Calculated properties

* TiNi₂Pd₂Cu₃ [P4mm, No. 99]: PBEsol+SOC DOS within ~0.2 eV of E_F 0.317 states/eV per atom
* Fe3Mn [P2/m]: BEEF-vdW DOS within ~0.2 eV of E_F 1.018 states/eV per atom, average Fermi velocity 2.622 10⁵ m/s, electron spin polarization in an energy window around E_F 46.88 %, largest atomic spin magnetic moment 2.240 Bohr magnetons
* ZrAuCuIn [F4̄3m, No. 216]: WC DOS within ~0.2 eV of E_F 0.368 states/eV per atom
* ErIrSi₃ [I4mm, No. 107], -0.8% axial strain in the [001] direction: PBEsol+SOC DOS within ~0.2 eV of E_F 1.342 states/eV per atom, largest atomic spin magnetic moment 2.354 Bohr magnetons, maximum absolute site-resolved orbital moment m_orb 3.598 Bohr magnetons
* Ti2VS2Se4 [P3m1]: HSE06+D3(BJ) DOS within ~0.2 eV of E_F 0.065 states/eV per atom, electron spin polarization in an energy window around E_F 36.71 %, largest atomic spin magnetic moment 1.297 Bohr magnetons
* Cr₇Sn [Pm3̄, No. 200]: TM DOS within ~0.2 eV of E_F 0.964 states/eV per atom
* ordered Nb₂.₅Ta₀.₅W₂ [P4/mmm, No. 123]: HSE06 DOS within ~0.2 eV of E_F 0.732 states/eV per atom
* SnGeTe₃ [P3̄1m, No. 162], under biaxial strain of -3% in the (0001) plane: MGGAC DOS within ~0.2 eV of E_F 0.269 states/eV per atom
* HgSnS₂ [Amm2, No. 38], lattice fixed to that of PbSnS₂: rev-vdW-DF2 DOS within ~0.2 eV of E_F 0.353 states/eV per atom, average Fermi velocity 3.495 10⁵ m/s
* FeCoPt₅ [R3m, No. 160]: PBEsol DOS within ~0.2 eV of E_F 1.014 states/eV per atom, electron spin polarization in an energy window around E_F -22.17 %, largest atomic spin magnetic moment 2.918 Bohr magnetons
* Cr₂PdTe₆ [P3̄1m, No. 162], at a pressure of 2 GPa: PBEsol DOS within ~0.2 eV of E_F 0.419 states/eV per atom, electron spin polarization in an energy window around E_F 35.40 %, largest atomic spin magnetic moment 2.617 Bohr magnetons
* Au₂SnSb₂ [R3̄m, No. 166], under biaxial strain of +1.5% in the (0001) plane: PBEsol DOS within ~0.2 eV of E_F 0.504 states/eV per atom, strain energy per atom 1.968 meV/atom, avg. in-plane stress (+ = tension) 0.937 GPa
* CuTiF₆ [Immm, No. 71], lattice fixed to that of CuZrF₆: PBEsol DOS within ~0.2 eV of E_F 0.498 states/eV per atom, electron spin polarization in an energy window around E_F -100 %, largest atomic spin magnetic moment 0.775 Bohr magnetons
* CrPd₅Cu₂ [I4/mmm, No. 139]: r2SCAN (remark: not the ground state) DOS within ~0.2 eV of E_F 0.947 states/eV per atom, electron spin polarization in an energy window around E_F 38.49 %, VRH shear modulus G 54.50 GPa, isotropic Young's modulus in the Voigt–Reuss–Hill (VRH) scheme 147.6 GPa, elastic stiffness c11 218.9 GPa, elastic stiffness c12 135.3 GPa
* ordered La₃In₀.₅Ga₀.₅ [P6̄m2, No. 187], at a pressure of 1 GPa: HLE17 DOS within ~0.2 eV of E_F 2.145 states/eV per atom
* CoVO₄ [Cmmm, No. 65]: PBEsol (remark: doubtful) DOS within ~0.2 eV of E_F 0.509 states/eV per atom
* TaCu [Cmme], on the lattice of TaAu: PBEsol DOS within ~0.2 eV of E_F 0.846 states/eV per atom, average Fermi velocity 4.134 10⁵ m/s
* CaPt₂GaPb [P4/nmm, No. 129], under biaxial strain of -0.8% in the (001) plane: PBEsol DOS within ~0.2 eV of E_F 0.468 states/eV per atom, avg. in-plane stress (+ = tension) -0.677 GPa
* WFeIr₂ [P4/mmm, No. 123], lattice fixed to that of NbFeIr₂: r2SCAN DOS within ~0.2 eV of E_F 0.476 states/eV per atom, average Fermi velocity 4.782 10⁵ m/s, electron spin polarization in an energy window around E_F -19.95 %, largest atomic spin magnetic moment 2.818 Bohr magnetons
* CdPd5Zn2 [I4/mmm]: PBEsol (remark: doubtful) DOS within ~0.2 eV of E_F 0.331 states/eV per atom
* PbSi₃C₂Ge₂ [Cm, No. 8], at a pressure of 1.5 GPa: PBEsol DOS within ~0.2 eV of E_F 0.265 states/eV per atom
* Nb₂AgTe₄ [P3m1, No. 156]: LDA DOS within ~0.2 eV of E_F 0.643 states/eV per atom
* Pb2SiGe2 [Cm], +2% uniaxial strain along [100]: PBEsol (remark: doubtful: the k-mesh, or the interpolation on it, may be too coarse) DOS within ~0.2 eV of E_F 0.177 states/eV per atom
* CuGaF₄ [P4̄3m, No. 215], at a pressure of 4 GPa: PBEsol DOS within ~0.2 eV of E_F 1.293 states/eV per atom
* Fe₂InSi [P4/mmm, No. 123]: PBEsol+SOC DOS within ~0.2 eV of E_F 0.999 states/eV per atom, largest atomic spin magnetic moment 0.755 Bohr magnetons, maximum absolute site-resolved orbital moment m_orb 0.025 Bohr magnetons
* Zr₂Ta₂NbCo [C2/m, No. 12]: SCAN (remark: doubtful: the average over energy may be far from the value at the Fermi level itself, and can even change the other way) DOS within ~0.2 eV of E_F 0.684 states/eV per atom
* Pt₄CoAl₅ [P4/mmm, No. 123], lattice fixed to that of Rh₄CoAl₅: r2SCAN DOS within ~0.2 eV of E_F 0.298 states/eV per atom, electron spin polarization in an energy window around E_F 9.01 %, largest atomic spin magnetic moment 0.963 Bohr magnetons
* CeRuSbO [P4/nmm, No. 129], lattice fixed to that of CeRuAsO: PBEsol DOS within ~0.2 eV of E_F 1.234 states/eV per atom, electron spin polarization in an energy window around E_F 36.08 %, VRH shear modulus G 63.75 GPa, isotropic Young's modulus in the Voigt–Reuss–Hill (VRH) scheme 169.6 GPa, elastic stiffness c11 257.5 GPa, elastic stiffness c12 157.2 GPa
* NbMo₇ [P4/mmm, No. 123]: HSE06 DOS within ~0.2 eV of E_F 0.383 states/eV per atom
* NbMoSe₄ [Pm, No. 6]: GFN1-xTB (tight binding) DOS within ~0.2 eV of E_F 0.706 states/eV per atom, VRH shear modulus G 24.94 GPa, isotropic Young's modulus in the Voigt–Reuss–Hill (VRH) scheme 65.47 GPa, ν_VRH 0.313
* NaFeP [P4/nmm, No. 129], at a pressure of 3 GPa: r2SCAN DOS within ~0.2 eV of E_F 0.370 states/eV per atom
* Ag₄Mg₅Tl [P4/mmm, No. 123], under biaxial strain of +3% in the (001) plane: LDA DOS within ~0.2 eV of E_F 0.318 states/eV per atom